SrAg$_2$SbAs (space group P4/nmm) | r2SCAN+SOC | computed bandgap energy 0.00 eV
intermetallic DyCd$_2$ (space group P6/mmm) | HSE06 | computed bandgap energy 0.00 eV
LuWO4 (space group P2/c) | HSE03 | computed bandgap energy 0.00 eV
LaNiGe2 (space group Cmcm) | HSE06 | computed bandgap energy 0.00 eV
(110) intermetallic Ba$_2$SrMg surface (space group P4/mmm), slab thickness = 18.3 Å | r²SCAN | computed bandgap energy 0.00 eV
(0001) intermetallic Ta$_4$Mo$_3$ surface (space group R$\bar{3}$m), slab thickness = 13.1 Å | r²SCAN | computed bandgap energy 0.00 eV
(001) dibarium silicide surface (space group Pnma), slab thickness = 14.9 Å | HSE06 | computed bandgap energy 0.33 eV
Na3LaCl6 (space group R-3) | PBEsol | computed bandgap energy 4.72 eV
(11$\bar{2}$0) Ta$_2$Mo$_2$CN surface (space group P$\bar{3}$m1), slab thickness = 9.3 Å | HSE03+SOC | computed bandgap energy 0.00 eV
intermetallic Sc$_2$Pd$_2$Ga (space group Immm) | vdW-DF3-opt1 | computed bandgap energy 0.00 eV
(11$\bar{2}$0) Pb$_2$SnSTe$_2$ surface (space group P$\bar{3}$m1), slab thickness = 4.4 Å | HSEsol | computed bandgap energy 1.64 eV
SnH$_2$F$_2$ (space group P2$_1$) | LDA | computed bandgap energy 3.47 eV
Mg$_3$ZnO$_4$ (magnesium zinc oxide) (space group Imm2), (100)-oriented surface, slab thickness = 5.2 Å | HSE06 | computed bandgap energy 3.80 eV
Ta2AuAl (space group P4/mmm), (110) surface, 4.0 Å film | BEEF-vdW | computed bandgap energy 0.00 eV
(110) NbW$_2$Ge$_2$Si$_4$ surface (space group I4mm), slab thickness = 4.6 Å | r²SCAN | computed bandgap energy 0.00 eV
(10$\bar{1}$0) intermetallic Y$_3$PtAu$_2$In$_3$ surface (space group P$\bar{6}$2m), slab thickness = 6.6 Å | HSE06 | computed bandgap energy 0.00 eV